compound & case & functional & remark & result \\
\hline
Mo self-diffusion in bulk bcc Mo & - & RPBE & the same calculation in r2SCAN missed its lab check & vacancy formation energy of Mo 2.76 eV; Mo self-interstitial formation energy 7.41 eV \\
one H-for-Al substitution 5.3 Å deep in Al$_{3}$Ta(110) with Al termination & H sits at the side of the vacancy, whose formation is included & rev-vdW-DF2 & this method missed its lab check on pure metals & substitution energy (H taken from gaseous ½ H2, Al returned to solid Al) 2.26 eV \\